Ca4ClF3At4 (space group I-42m)
functional: mBEEF
reciprocal of the direction-averaged inverse hole effective mass: 0.804 m_e

Cd3Zn2Te5 (space group I-4m2)
functional: PBEsol
reciprocal of the direction-averaged inverse hole effective mass: 0.154 m_e
G_Hill: 17.14 GPa
E_Hill: 45.57 GPa
C11: 71.45 GPa
C12: 24.10 GPa